Calculated properties

Crystal; Case; Functional; Remark; Result
self-trapped holes (a peroxide at charge +2) in amorphous Ga2O3; on atoms within a few Å of an O site at the top of the valence band, originally bonded to Ga at 1.84 Å, Ga at 1.92 Å, Ga at 2.11 Å; HSE06; "a learned potential made the glass; not checked against measurements, and a related check on crystals missed; a single hole may be bound too weakly; one site in one model; a lower form of another sort isn't counted"; "trap depth E_c − E_t (2+/1+) 1.87 eV; trap depth E_c − E_t (1+/0) 2.84 eV; trap level E_t − E_v (2+/1+) 1.51 eV; trap level E_t − E_v (1+/0) 0.55 eV"
amorphous In-Ga-Zn oxide (In:Ga:Zn = 1:4:1); "Ga atom (neighbours O at 1.82, 1.87 and 1.91 Å; nearest metal Zn at 2.61 Å; 3.89 Å from the defect) with the most spin in its sphere at an O vacancy holding one H (charge 0; as H on metal; the missing O was bonded to 1 In, 1 Ga and 2 Zn; nearest metals Zn at 1.7 Å, Zn at 1.9 Å, Ga at 2.2 Å, In at 2.4 Å and Ga at 3.5 Å)"; r2SCAN; "not checked against measurements; a learned potential made the glass; this method's Ga and In couplings were 30 to 70% too small in two measured radicals; the isotropic part lacks core polarization; this form is never the stable one in HSE06"; "isotropic ⁶⁹Ga hyperfine interaction A_iso 1718 MHz; principal hyperfine parameter A_ii(⁶⁹Ga), smallest by absolute value 1649 MHz; ⁶⁹Ga hyperfine principal value (intermediate in magnitude) 1652 MHz; ⁶⁹Ga HFC tensor principal value of greatest magnitude 1853 MHz"